DFT results

r2SCAN predicts that an O atom (bonded to 2 In and 1 Ga; 3.36 Å from the defect) at an O vacancy (charge +2; the missing O was bonded to 3 In; nearest metals In at 2.3 Å, In at 2.6 Å, Ga at 2.9 Å, In at 3.3 Å and Ga at 3.4 Å) in amorphous indium gallium oxide with an atomic In:Ga ratio of 2:1 (remark: such values missed their lab check; a learned potential made the glass) has a ¹⁷O C_Q of 5.95 MHz and an electric field gradient asymmetry parameter of 0.77. r2SCAN ΔSCF on r2SCAN+rVV10 geometries predicts that a Si atom (in CH3Cl2Si; bonded to C and 2 Cl, and to Si of the surface) of reacted SiMeCl3 (split into CH3Cl2Si (on Si and Ti) and Cl (on Ti)) on clean C54-TiSi$_{2}$(001) (adsorbed at an areal density of 0.64/nm²) (remark: its lab check passed, but had no case like this; the thin slab distorts; the surface is metastable, as it has a lower form; other products may be lower) has a Si 2p3/2 BE (vs. E$_{F}$, one-point calibration to experiment) of 101.72 eV, a Si 2p3/2 binding energy shift relative to the substrate peak of 2.74 eV, a Si 2p3/2 BE shift from the substrate line (initial-state part only) of 2.04 eV and a final-state component of the Si 2p3/2 CLS (referenced to the substrate line) of 0.70 eV. r2SCAN gives a Zn atom (bonded to 3 O; 1.15 Å from the defect) at an O vacancy (charge 0; the missing O was bonded to 4 Zn; nearest metals Zn at 1.2 Å, Zn at 1.5 Å, Zn at 2.6 Å, Zn at 3.0 Å and Zn at 3.0 Å) in amorphous indium zinc oxide with an atomic In:Zn ratio of 1:3 (remark: not checked against measurements; a learned potential made the glass; it may ionize in a larger cell; includes a lasting rearrangement of the glass; with the core hole its sign may differ) an initial-state Zn 1s binding energy relative to the average for zinc in the defect-free film of 0.77 eV and an initial-state chemical shift of the Zn 1s XPS binding energy from the same atom's defect-free value of -0.05 eV. r2SCAN+rVV10 gives the BCl$_{3}$ adsorption complex on clean Re(0001) (molecular adsorbate, areal density 0.95 nm⁻²) (remark: at best metastable, as a reacted form is lower in r2SCAN+rVV10) a net charge of the adsorbed species by Bader partitioning of -0.75 e and a ΔΦ of -0.33 eV. optB88-vdW//rev-vdW-DF2 gives the reaction SiBr* → Br* + Si* on Si-terminated ZrSi2(021) (axes c < a < b) (remark: not checked against measurements) an energy of reaction with all species adsorbed separately of -0.50 eV. optB88-vdW//rev-vdW-DF2 gives chlorine transfer from adsorbed Al(N(CH$_{3}$)$_{2}$)Cl to the Al-terminated NiAl(100) surface leaving adsorbed Al(N(CH$_{3}$)$_{2}$) (remark: the same calculation in rev-vdW-DF2 missed its lab check) an activation energy (E$_{a}$) relative to the adsorbed reactant state of 0.51 eV. r2SCAN predicts that the recoil ejection of Al(OH) from the surface of restructured form of amorphous Al$_{2}$O$_{3}$ with OH (surface-normal impulse toward the vacuum on all of Al(OH), linked to the slab by 3 Al–O bonds, its Al located 1.63 Å below the uppermost atom, 1.11 nm² cell at 0 K) (remark: a learned potential made the glass) has a pre-kick mean Al-O bond length to the surface of 1.76 Å, an Al-O bond length within the group before the kick of 1.74 Å, an O-H bond length within the group before the kick of 0.97 Å, an initial net Bader charge of the group of 1.68 e, a q$_{Bader}$ of the kicked Al (before the kick) of 2.47 e and an average Bader charge on the bonded O neighbours prior to recoil of -1.62 e. RPBE predicts that a threefold-coordinated Ga atom with one dangling bond and three N neighbours, near the interface between SiO$_{2}$ and the polar faces of Al$_{0.25}$Ga$_{0.75}$N (0.6 Å into the Al0.25Ga0.75N from interface 1, the metal face, (0001), of Al0.25Ga0.75N against SiO2, total charge 0, reaction: among the atoms of Ga• + H2O, a step that breaks Ga-O and O-H and forms Al-O, Ga-H, Ga-O and Ga-O) (remark: one path at one site in one model; may include a change elsewhere in the stack; the reactants have a lower arrangement; the products have a lower arrangement; not checked against measurements) has a reaction energy of 1.43 eV. PBEsol on r2SCAN+rVV10 geometries gives an MFM capacitor at V = 0 (film: Pca21 Hf$_{0.5}$Zr$_{0.5}$O$_{2}$ (111), both electrodes: Ru (0001)) (6 cation planes thick, ordered alloy, hcp Ru strained to fit the film, abrupt single-domain model, polarization counted from cubic fluorite, with Nb in place of the metal of the electrode's first plane at its top interface) (remark: not checked against measurements; such voltages were far off in lab checks, mostly with the wrong sign) a built-in potential at zero displacement field (top minus bottom electron barrier) of -0.64 V. r2SCAN+rVV10 gives the etch step (*N)2(*NH)SiH + HCl(g) → (*N)2(*NH)SiCl + H2(g) (HCl replacing H) on β-Si$_{3}$N$_{4}$(0001) with 6.0 Si-H and 6.0 NH per nm² (1.50 nm² surface cell) a bond length d_Si–Cl in the product for the bond formed in the reaction of 2.09 Å. r2SCAN gives substitutional Mn on the Al site at the coincidence-site interface of Al-terminated θ-CuAl$_{2}$(001) and TiN(001) (A = 0.72 nm² per solute, coincidence lattice of 1:4 surface meshes, azimuthal rotation 0°, TiN strained by 0.3% and 0.3%) (remark: this method missed its lab check; an idealized interface, with no sites tried inside the TiN) a Rice-Wang ΔW$_{sep}$ per solute, solute retained on the cleaved TiN surface (< 0 embrittling) of 2.68 eV and a change in work of separation per unit area, solute on the TiN fracture surface of 0.60 J m⁻². transition-state theory on RPBE//r2SCAN+rVV10 gives the etch step ClF3(g) → ClF2 (on 1 S and 1 Zn) + F (on 1 Zn) (ClF3 breaking its Cl-F bond) on zb-ZnS(110), bare (1.22 nm² surface cell) (remark: not checked against measurements; a barrierless path may exist) a log10(k/s⁻¹) from the adsorbed state at 25 °C of 8.1, a log10(k/s⁻¹) from the adsorbed state at 250 °C of 9.9 and a log10(k/s⁻¹) from the adsorbed state at 600 °C of 10.9. r2SCAN predicts that an Mn atom dissolved interstitially in amorphous Al$_{2}$O$_{3}$ (0 charge state, average over supercells) (remark: not checked against measurements; a learned potential made the glass; charge or spin leaves the guest in some cells; an electronic state is unsure; a lower path may be missing) has a ΔE‡ for 10 Å migration from the lowest-energy site of 2.56 eV. r2SCAN on r2SCAN+rVV10 geometries gives a surface Si atom (bonded to 3 Co and Si, and to Si of the adsorbate; level with the adsorbate-free surface's top heavy atom) beside reacted SiI4 (split into I2Si (on Co and Si) and 2 × I (on Co and Si)) on clean Si-Co-Si trilayer-terminated CoSi$_{2}$(111) (adsorbed at an areal density of 0.91/nm²) (remark: other products may be lower) a Bader charge on Si in the ground state of 0.57 e and a Bader charge of Si with the core hole (hole charge included) of -0.52 e. HSE06-D3(BJ)//r2SCAN+rVV10 gives the reaction Ti* + 2 Ga(CH3)3(g) → [2 Ga in Ti's place, with 2 CH3 adsorbed]* + Ti(CH3)4(g) at a top Ti atom (originally bonded to 5 O) on unmodified anatase TiO$_{2}$(101) (1.55 nm² surface cell) (remark: not checked against measurements; a state may be metastable) a conversion reaction energy of 2.08 eV. PBEsol on r2SCAN+rVV10 geometries predicts that a shorted capacitor of polar (Pca21) HfO2 (001) between W(110) electrodes (8 cation planes thick, bcc W strained to fit the film, abrupt single-domain model, polarization counted from cubic fluorite, polarized from bottom to top, with one O moved from the film's outermost layer into the electrode at the bottom interface, one per 79 Å², neutral cell) (remark: the same calculation in r2SCAN+rVV10 missed its lab check) has a total-energy change for uptake of that oxygen atom by the electrode of 3.21 eV. r2SCAN predicts that AlN in F$\bar{4}$3m ([100] tensile deformation with full transverse and shear relaxation) (remark: past the first instability in r2SCAN) has a length of the most stretched Al–N bond at 37.5% tensile strain of 2.108 Å, a length of the most stretched Al–N bond at 40% tensile strain of 2.130 Å, a length of the most stretched Al–N bond at 42.5% tensile strain of 2.151 Å, a length of the most stretched Al–N bond at 45% tensile strain of 2.173 Å, a length of the most stretched Al–N bond at 47.5% tensile strain of 2.195 Å and a length of the most stretched Al–N bond at 50% tensile strain of 2.216 Å. LAK on r2SCAN geometries gives an O atom (bonded to 3 In and 1 Ga; 3.64 Å from the defect) at interstitial H (charge -1; as H on metal; nearest metals Ga at 1.7 Å, In at 2.0 Å, Ga at 2.6 Å, In at 3.6 Å and Ga at 3.7 Å) in amorphous indium gallium oxide with an atomic In:Ga ratio of 3:1 (remark: such values missed their lab check; a learned potential made the glass; usually not the lowest form at this charge) a ¹⁷O C_Q of 1.57 MHz. PBE0-D3(BJ)/SMD//B3LYP-D4 predicts that the aqueous cleavage of the Si-O bond of Si(OSi(OH)3)2F-OSi(OH)3 (a cluster model of SiO2) by OH⁻ (3 further explicit waters, etchant at 1 mol/L, associative path) (remark: this method missed its lab check; in ωB97M-V/SMD it lies below a neighboring minimum, so is no barrier from that side) has a relative free energy of the second transition structure (H transfer) at 25 °C, with the sum of the isolated reactants set to zero of 0.2 kJ mol⁻¹. r2SCAN+rVV10 predicts that Janus monolayer Ge$_{2}$SSe of SnS type with Ge–S in the top sublayer and Ge–Se in the bottom sublayer (fixed-cell uniform switching path, s the path length in the coordinates of every atom) (remark: not checked against measurements; the gap closes away from the polar form, so it's sensitive to the k-mesh) has an energy change from the start of the path to s = 1.67 Å of 340.7 meV per 4-atom cell, an energy change from the start of the path to s = 1.95 Å of 53.1 meV per 4-atom cell and an energy change from the start of the path to s = 2.15 Å of 0.2 meV per 4-atom cell. r2SCAN+rVV10 gives the reaction Si-H* + Cu(acac)2 → Si-Cu(acac)* + Hacac (ligand exchange on a hydrogen-ended surface) on Si(100)-(2×1):H, one H per surface dimer atom (1.18 nm² surface cell) (remark: crowded by its periodic images) a d(H–O) at the TS (bond formed) of 1.47 Å, a d(Cu–Si) at the TS (bond formed) of 2.39 Å, a TS bond length of the Si–H bond that is cleaved of 1.76 Å, a transition-state interatomic distance of the Cu–O bond broken in the reaction, smaller of two values of 1.96 Å, a transition-state interatomic distance of the Cu–O bond broken in the reaction, larger of two values of 2.78 Å and a lower-bound estimate of the transition structure's imaginary frequency of 841 1/cm. ωB97X-D3(BJ) predicts that the transition state of the gas-phase reaction Hf(CH3O)(MeCp)2(CH3) + HOSiH2OSiH2OH → Hf(OSiH2OSiH2OH)(CH3O)(MeCp)(CH3) + MeCpH (singlet path, step 1 of 2; path: direct proton transfer from the second OH; second reactant: a molecular model of a pair of neighbouring silanols; surface modeled: silica; MeCpH: 1-methylcyclopentadiene) has a Hf-O internuclear distance for the bond formed in going from reactants to products of 2.34 Å, a Mayer bond order (MBO) of the Hf–O bond created during the reaction of 0.36, a H-C internuclear distance for the bond formed in going from reactants to products of 1.47 Å, a Mayer bond order (MBO) of the H–C bond created during the reaction of 0.46, a H-O internuclear distance for the bond formed in going from reactants to products of 2.84 Å and a Mayer bond order (MBO) of the H–O bond created during the reaction of 0.00. LAK on r2SCAN geometries predicts that an O atom (bonded to 4 In; 3.25 Å from the defect) at interstitial H (charge +1; as a hydroxyl; nearest metals Zn at 2.4 Å, In at 2.6 Å, Zn at 2.8 Å, In at 2.9 Å and In at 2.9 Å) in amorphous indium zinc oxide with an atomic In:Zn ratio of 2:1 (remark: such values missed their lab check; a learned potential made the glass) has a ¹⁷O C_Q of -1.75 MHz. r2SCAN gives vacancy-assisted diffusion of substitutional sulfur on nitrogen sites in θ-TaN in P$\bar{6}$m2 (path: the lowest for long-range travel within one plane) (remark: a rival form or path lies close; not checked against measurements) a lowest principal component of the activation elastic dipole tensor, transition state minus the orientation average of the ground state (positive if the crystal expands) of -1.3 eV, a ΔP$_{2}$ (ΔP$_{1}$ ≤ ΔP$_{2}$ ≤ ΔP$_{3}$), principal values of the saddle-point elastic dipole minus the orientation-averaged ground-state dipole, positive = expansive of 7.7 eV and a largest principal value of the saddle-point elastic dipole tensor relative to the orientationally averaged ground-state dipole tensor (positive for lattice expansion) of 10.3 eV.